DFT results

With harmonic transition-state theory on r²SCAN+rVV10//rev-vdW-DF2, we obtain for the reaction Ir(MeCp)(chd)* → Ir(chd)* + (MeCp)* on Ir(111) precovered with 5.0 O per nm² (1.61 nm² cell, chd: 1,3-cyclohexadiene) (remark: the same calculation in rev-vdW-DF2 missed its lab check on clean surfaces' barriers; the barrier may be too high, as the path starts above the reactants' lowest state; any barrier to entering the layer is left out; DFT didn't follow the whole path; may be too fast, as any rise to the separated fragments isn't counted) a log10 of the reaction probability per collision from the gas (300 °C, if the layer doesn't block it) of 0.0. With harmonic transition-state theory on r²SCAN+rVV10//rev-vdW-DF2, we obtain for the reaction SiF3CH3* → SiF2CH3* + F* on Si-terminated tetragonal MoSi2(112) precovered with 14.5 F per nm² (1.24 nm² cell) (remark: the same calculation in rev-vdW-DF2 missed its lab check on clean surfaces' barriers; the layer has a lower arrangement that the search missed; the surface itself rearranges; counts from the reactant's rearranged layer; the top may be too high, as its layer is in a higher form than the reactant's; may include a further rebuilding of the surface) a log10 of the reaction probability per collision from the gas (300 °C, if the layer doesn't block it) of -22.5. Calculations on the reaction Rh(C2H4)2(Cp)* → Rh(cyclo[CCHCHCHCH])(C2H4)2* + H* on Rh(111) precovered with 5.1 H per nm² (1.57 nm² cell) with harmonic transition-state theory on r²SCAN+rVV10//rev-vdW-DF2 (remark: the same calculation in rev-vdW-DF2 missed its lab check on clean surfaces' barriers; any barrier to entering the layer is left out; the slab's lower magnetic state isn't used; may be too fast, as any rise to the separated fragments isn't counted) yield a log10 of the reaction probability per collision from the gas (300 °C, if the layer doesn't block it) of 0.0. With harmonic transition-state theory on RPBE//rev-vdW-DF2, we obtain for the reaction Al(CH3)3* → Al(CH3)2* + CH3* on Al-terminated θ-CuAl2(001) precovered with 8.2 Cl per nm² (1.46 nm² cell) (remark: the surface itself rearranges; the layer rearranges into a higher form than its reference, and a lower one may exist; any barrier to entering the layer is left out; may be too fast, as any rise to the separated fragments isn't counted) a log10 of the reaction probability per collision from the gas (300 °C, if the layer doesn't block it) of -18.2.